DFT results

Formula; Space group; Case; Theory; Remark; Result
antiperovskite Sc3AlC; Pm-3m; (110) surface; r2SCAN; -; WF 2.45 eV
SrZn2As2; P-3m1; -; ensemble Monte Carlo (on r²SCAN's valleys corrected by HSE06); with couplings borrowed from higher states; electron drift velocity at 20 kV/cm 1.037 10⁷ cm/s
cubic Cs2VCl6; Fm-3m, #225; (111) slab; r2SCAN; -; IP 6.01 eV
rhombohedral MgNbN2; R-3m, #166; -; r²SCAN+DMFT at 600 K with no U on the anions, paramagnetic; -; first plasmon energy from dynamical mean-field theory, for the best-conducting or mean polarisation 1.87 eV
monoclinic Sr3CuMnO6; C2/c, #15; -; r²SCAN+U; without scattering by spins; "BTE-calculated LTC along the a axis at 300 K using r2SCAN+U 5.36 W/(m K); b-axis lattice thermal conductivity κl at T = 300 K from Boltzmann transport theory at the r²SCAN+U level 3.91 W/(m K); κph ∥ c (300 K, BTE, r2SCAN with Hubbard U) 5.88 W/(m K); r2SCAN+U Boltzmann-transport lattice thermal conductivity κl along the highest-κ direction at 300 K 6.32 W/(m K); κl,avg (300 K, isotopically pure, BTE, r²SCAN+U) 5.09 W/(m K)"
cubic MgCd7Te8; F-43m, #216; -; HSEsol; -; "clamped-ion dielectric permittivity ε(∞) 6.87; lowest zone-centre optical mode frequency 30 cm⁻¹; highest optical phonon frequency for q → 0 including the nonanalytic term 255 cm⁻¹"
monoclinic Y2W2O7; C2/m, #12; -; r²SCAN+U; -; "crystal density 7.98 g cm⁻³; decomposition energy (negative if stable) 52 meV atom⁻¹"
ScInS3; Cmc21; -; vdW-DF-cx; -; "crystal density 3.71 g cm⁻³; decomposition energy (negative if stable) 56 meV atom⁻¹"